When Sr2CuAl [R3m] is calculated with HISS (remark: doubtful), the Fermi-surface average of vF is 4.008 10⁵ m/s.